PbSe in Cmcm, sheet, 3 layers; LDA; ionization potential (IP): 4.56 eV
Ge11Si in P3m1; PET-OMAD-S (machine-learned potential); heat of formation: 0.00 eV per atom
nevskite (bismuth monoselenide) in P-3m1; WC; calculated E_LUMO − E_HOMO: 0.000 eV
Mn2SiGe in P21; CHGNet 0.3.0 (machine-learned potential); V/N: 12.3 Å³ per atom
ScGaAl2O6 in R3, neutral V_O (site 1 of 2), 40 atoms per supercell; HSE; calculated E_LUMO − E_HOMO: 3.272 eV
ordered Ge0.5Si0.5O2(110) in C222_1, d_slab = 15.2 Å; GGA-PBE; surface energy σ: 0.89 J/m²
ordered Ta0.5Nb0.5N(11-20) in P-6m2, d_slab = 5.9 Å; GGA-PBEsol; surface energy σ: 2.86 J/m²
B3NP2(100) in Imm2, d_slab = 9.0 Å; SCAN (remark: doubtful: it includes the strain energy of another functional's geometry); surface energy σ: 1.19 J/m²
ScGe (scandium monogermanide) in Cmcm, (001) facet, d_slab = 5.6 Å; GGA-PBEsol; near-Fermi-level density of states (DOS, window half-width ≈ 0.2 eV): 1.039 states/eV per atom
CdPdO2(110) in Pmna, d_slab = 5.3 Å; GGA-PBEsol; surface energy σ: 1.23 J/m²
MnNiP in Pnma; LDA; V/N: 10.5 Å³ per atom
PdGa5 in I4/mcm, Si_Ga (2-fold site), 1 out of 20; r²SCAN; energy of substitution: 0.76 eV
FeS (iron(II) sulfide) in Pnma, (001) facet, d_slab = 5.6 Å; GGA-PBE (remark: doubtful); average distance from each atom to its closest neighbor: 2.220 Å; film thickness t from the outermost nuclear positions: 4.599 Å; minimum nearest-neighbour distance: 2.165 Å
LaYNb2O8 in C2, neutral Nb_i, 24 atoms per supercell; revPBE; net magnetic moment of the simulation cell (spin only): 1 Bohr magnetons; largest local magnetic moment (spin contribution): 0.375 Bohr magnetons
cubic lanthanum oxide in Ia-3, Zr_La (site 2 of 2), 1 out of 16; SCAN (remark: doubtful: it includes the strain energy of another functional's geometry); energy of substitution: 1.43 eV
LaY3P4(100) in I4/mmm, d_slab = 11.6 Å; GGA-PBE; electron affinity: 3.89 eV